Simulation summary

Calculations on Rb2LiCrI6 (P-3m1) with HISS yield a largest atomic spin magnetic moment of 3.332 μ_B.
With PBEsol, we obtain for the (0001) TiCo₃ surface (R-3m) (12.3 Å film) (remark: doubtful) a density of states N(E) averaged over approximately EF ± 0.2 eV of 1.264 states/eV per atom, a spin polarization around the Fermi energy of -46.16 % and a largest atomic spin magnetic moment of 1.308 μ_B.
With PET-OMAD-S (machine-learned potential), we obtain for Zr₂V₃Ir (P6₃/mmc) a shear modulus (VRH average) of 33.41 GPa, an aggregate Young's modulus Y (VRH) of 93.60 GPa, a C11 of 188.9 GPa, a C12 of 143.0 GPa, a C13 of 129.5 GPa and a C33 of 234.8 GPa.
With DD-r2SCANH, we obtain for P substituting for S (site 3 of 3) in Ba2HgS3 (Pnma) (8.33% P) a calculated electronic gap between occupied and empty levels of 0.609 eV, a net spin magnetization integrated over the cell of 1 μ_B and a largest atomic spin magnetic moment of 0.384 μ_B.
Calculations on the (11-20) SrAuAs surface (P6₃/mmc) (8.9 Å film) with HSE06 yield an electron affinity χ of 3.1 eV.
With optB88-vdW, we obtain for sulfur incorporated on the selenium sublattice (S_Se) (site 1 of 2) in Pd₃NiSe₆ (R3) (1 in 24) (remark: doubtful) a density of states N(E) averaged over approximately EF ± 0.4 eV of 0.519 states/eV per atom.
With HSE06, we obtain for Ga substituting for Al in NbMnIrAl (F-43m) (25% Ga) (remark: doubtful: the average over energy may be far from the value at the Fermi level itself, and can even change the other way) a density of states N(E) averaged over approximately EF ± 0.4 eV of 0.015 states/eV per atom.
With mBEEF, we obtain for Cs₂LiCrBr₆ (P-3m1) a largest atomic spin magnetic moment of 3.090 μ_B.